## AgCd (Pm-3m)
PBEsol+D3(BJ) results
bulk modulus: 123 GPa

## Au (Fm-3m)
RPBE results
bulk modulus: 121 GPa
measured: bulk modulus = 173 GPa (fcc)